Calculated properties

1. HgZnSe2 (P3m1): Stillinger-Weber (force field) lowest ω_opt(Γ) (< 0 if imaginary) 23.35 1/cm
2. Mg₃ZnSe₄ (P-6m2, #187): MACE-MPA-0 (machine-learned potential) lowest ω_opt(Γ) (< 0 if imaginary) -74.49 1/cm
3. wurtzite MgTe (P63mc): DFT (PBEsol) lowest ω_opt(Γ) (< 0 if imaginary) 36.45 1/cm, relative permittivity ε_r (electronic contribution, averaged over directions) 5.573, mean long-wavelength refractive index 2.361, n_e − n_o 0.028
4. FeCoPdAu (Pmmm, #47): SevenNet-l3i5 (machine-learned potential) lowest ω_opt(Γ) (< 0 if imaginary) -102.6 1/cm
5. AlB2-type NbB₂ (P6/mmm, #191): DFT (r2SCAN) lowest ω_opt(Γ) (< 0 if imaginary) 427.1 1/cm
6. YCuTe₂ (P3m1, #156), +2.4% biaxial strain parallel to (10-10): DFT (PBEsol) lowest ω_opt(Γ) (< 0 if imaginary) 65.37 1/cm
7. MgGeN₂ (R3m, #160), +0.8% biaxial strain parallel to (0001): DFT (PBEsol) lowest ω_opt(Γ) (< 0 if imaginary) 153.8 1/cm
8. Sb2Te3 (R-3m), -0.75% uniaxial strain along [11-20]: PBE+D3(BJ) lowest ω_opt(Γ) (< 0 if imaginary) 51.94 1/cm